DFT-HSE06 predicts that GdSnAl3 (space group I4mm) (on the lattice of GdGaAl3) has a magnetic moment of 1.4 μB/atom. DFT (LDA) predicts that tetragonal Co<sub>2</sub>Cu<sub>2</sub>Al (space group No. 139) has a magnetic moment of 0.2 μB/atom.